Calculated properties

r2SCAN+D3(BJ) predicts that Re2MoS5Te (Cm) has a density of 7.286 g/cm3, a mean nearest-neighbour (NN) spacing of 2.406 Å, a lattice parameter along the a axis of 5.513 Å, a unit cell dimension b of 9.810 Å, a cell parameter along the c axis of 6.607 Å and a cell angle beta (conventional cell) of 105.3 deg.